Simulation summary

Within PET-MAD-S 1.6 (machine-learned potential), Ga₇PAs₄Sb₂ in R3m is found to have a G_Hill of 37.88 GPa, an E_Hill of 93.98 GPa, an elastic constant C11 of 115.5 GPa, an elastic constant C12 of 34.97 GPa, an elastic constant C13 of 28.51 GPa and an elastic constant C33 of 128.2 GPa.

Within vdW-DF-cx, PbHg₃TeSe₃ in Cm (remark: doubtful: it includes the strain energy of another functional's geometry) is found to have an enthalpy of formation of -0.25 eV per atom.

Within r2SCAN, ZrHfGa4 in P6/mmm is found to have a density of states N(E) averaged over approximately EF ± 0.2 eV of 0.169 states/eV per atom.

Within HSE06, CsCl-type InTe (remark: doubtful: the k-mesh, or the interpolation on it, may be too coarse) is found to have a density of states N(E) averaged over approximately EF ± 0.2 eV of 0.492 states/eV per atom.

Within r2SCAN, UBi2 in P4/nmm (remark: not the ground state) is found to have a net magnetic moment μ of 0.81 μ_B/atom.

AuCuO in P21/m (+1% biaxial strain in the (100) plane) was studied in HSE06, where its unit-cell edge length a equals 4.496 Å, its unit-cell parameter b equals 6.480 Å, its lattice parameter c equals 6.365 Å, its density ρ equals 9.914 g cm⁻³, its nearest-neighbor distance averaged over all atoms equals 1.930 Å and its shortest O–X distance (X in the first shell) equals 1.863 Å.

SrZnF4 in I41/a was studied in PBEsol, where its strong-absorption onset (α = 10 μm⁻¹) equals 6.183 eV, its 589 nm reflectivity equals 4.596 %, its 589 nm refractive index equals 1.546, its imaginary part of the refractive index at 589 nm equals 0.000, its 193 nm refractive index equals 1.733 and its imaginary part of the refractive index at 193 nm equals 0.177. In the lab, it shows a refractive index of 1.455 (at 589 nm, mean index of uniaxial crystal).

Within PET-MAD-S 1.6 (machine-learned potential), Ca₂Au₂Cd₃ in C2/m is found to have an average volume per atom of 23.3 Å3/atom.